DFT results

When Sn₆AuNi₅ (space group No. 148) is calculated with PET-OMat-S (machine-learned potential), the bulk modulus is 106 GPa. When NiFeNbSi₂ (space group No. 119) is calculated with optPBE-vdW, the bulk modulus is 192 GPa.